At the r2SCAN level, rhombohedral AlAs$_2$In$_3$Sb$_2$ [R3m] (-1.2% equibiaxial strain in (0001)) (remark: without LO-TO splitting) shows a highest-frequency Γ mode without LO–TO splitting of 349 cm⁻¹. At the r2SCAN+D4 level, tetragonal Li$_2$RaS$_4$Si [I-42m] (remark: without LO-TO splitting) shows a highest-frequency Γ mode without LO–TO splitting of 509 cm⁻¹. According to PBEsol, tetragonal AsLuOZn [P4/nmm] (remark: without LO-TO splitting) has a highest-frequency Γ mode without LO–TO splitting of 523 cm⁻¹. According to CHGNet 0.3.0 (machine-learned potential), HfNbOSc2 [P4/mmm, No. 123] (remark: without LO-TO splitting) has a highest-frequency Γ mode without LO–TO splitting of 269 cm⁻¹. At the PET-OMat-S (machine-learned potential) level, orthorhombic As$_2$Ga$_5$Sb$_3$ [Imm2] (with the lattice vectors of Al$_5$As$_2$Sb$_3$) (remark: without LO-TO splitting) shows a highest-frequency Γ mode without LO–TO splitting of 240 cm⁻¹. At the PBEsol level, TiFeIrZn [F-43m] (remark: without LO-TO splitting) shows a highest-frequency Γ mode without LO–TO splitting of 250 cm⁻¹. At the PBEsol level, TaMo [Fd-3m] (remark: without LO-TO splitting) shows a highest-frequency Γ mode without LO–TO splitting of 231 cm⁻¹. At the PBEsol level, SrMgAu2Ga2 [P-3m1] (remark: without LO-TO splitting) shows a highest-frequency Γ mode without LO–TO splitting of 228 cm⁻¹. According to r2SCAN, tetragonal MgCd$_4$O$_5$ (magnesium cadmium oxide) [I4/m] (-1% equibiaxial strain in (100)) (remark: without LO-TO splitting) has a highest-frequency Γ mode without LO–TO splitting of 452 cm⁻¹. According to r2SCAN, monoclinic Br$_3$ClH$_3$I$_2$Li$_3$ [Cm] (-0.5% equibiaxial strain in (001)) (remark: without LO-TO splitting) has a highest-frequency Γ mode without LO–TO splitting of 2749 cm⁻¹. At the rVV10 level, monoclinic Ti$_2$HgCl$_4$ (titanium mercury chloride) [C2/m] (at a pressure of 2 GPa) (remark: without LO-TO splitting) shows a highest-frequency Γ mode without LO–TO splitting of 386 cm⁻¹. According to HSE06, tetragonal Hf$_2$Ti$_2$O (hafnium titanium oxide) [P4/mmm] (+2% axial strain along [110] at fixed cross-section) (remark: without LO-TO splitting) has a highest-frequency Γ mode without LO–TO splitting of 471 cm⁻¹.